Calculated properties

Formula & Space group & Method & Formation enthalpy [eV atom⁻¹] \\
\hline
CoAlCl5 & C2/c & r2SCAN+U & -1.42 \\